Calculated properties

CaMn6As4 in P-6m2, neutral Ca-on-As antisite (9-fold site), 33-atom cell by DFT-r2SCAN (remark: not the ground state) → density of states within about 0.4 eV of the Fermi level 0.605 states/eV per atom, spin polarisation near the Fermi level -25.10 %, net spin moment of the cell 59.22 μB, largest spin moment on one atom 3.666 μB
CaVAs2O8 in C2/m by DFT-r2SCAN (remark: doubtful) → hole mass (harmonic mean over directions) 2.428 m_e
pyrochlore In$_2$Si$_2$O$_7$, Cd$_{Si}$, 1 in 8 by M06-SX → computed widest gap near the Fermi level 2.489 eV, computed gap between filled and empty levels 1.218 eV, net spin moment of the cell 2 μB, largest spin moment on one atom 0.245 μB
SrCuMnSe$_3$ in Cmcm, #63 by DFT-PBEsol → net moment 0.67 μB/atom
B$_4$PAsBi$_2$ in R3m, #160 by DFT-HSE06 → volume 16.2 Å³/atom
Cu2ZnSnSeSTe2 in Cm by DFT-r2SCAN → density 5.641 g/cm³, mean distance to the nearest neighbour 2.421 Å, mean distance from Se to its 4 nearest neighbours 2.520 Å, mean distance from S to its 4 nearest neighbours 2.369 Å
As$_2$SO in P$\bar{1}$, #2 by r2SCAN+D3(BJ) (remark: doubtful: the cell and its end members may not have kept one structure) → energy of mixing from AsS and AsO in the C2/m structure 30.58 meV/atom
tau-MnAl by DFT-r2SCAN (remark: doubtful: the k-mesh, or the interpolation on it, may be too coarse) → lattice constant a 2.729 Å, lattice constant c 3.578 Å; vs measured: a = 2.77, c = 3.54 Å (τ, tetragonally distorted CsCl type)